PBEsol run on Mg2SnSiAs4 (I-4, #82) (remark: without LO-TO splitting) finished: highest-frequency Γ mode without LO–TO splitting = 377 cm^-1
SevenNet-0 (machine-learned potential) run on Ca2PdAu (P2_1/m, #11) (remark: without LO-TO splitting) finished: highest-frequency Γ mode without LO–TO splitting = 169 cm^-1
SevenNet-0 (machine-learned potential) run on Ta2WMoP4 (P-6m2, #187) (remark: without LO-TO splitting) finished: highest-frequency Γ mode without LO–TO splitting = 359 cm^-1
MEAM (force field) run on Fe3Al5 (P4/mmm) (remark: without LO-TO splitting) finished: highest-frequency Γ mode without LO–TO splitting = 328 cm^-1
PET-OMAD-S (machine-learned potential) run on La3Cu2Zn (P4/mmm, #123) (remark: without LO-TO splitting) finished: highest-frequency Γ mode without LO–TO splitting = 126 cm^-1
PBEsol run on Sc4RuAg3 (P4/mmm, #123) (remark: without LO-TO splitting) finished: highest-frequency Γ mode without LO–TO splitting = 295 cm^-1
PBEsol run on Au3In2Bi (Cmcm, #63) (remark: without LO-TO splitting) finished: highest-frequency Γ mode without LO–TO splitting = 169 cm^-1
PET-OMAD-S (machine-learned potential) run on CaYAuGe (F-43m) (remark: without LO-TO splitting) finished: highest-frequency Γ mode without LO–TO splitting = 196 cm^-1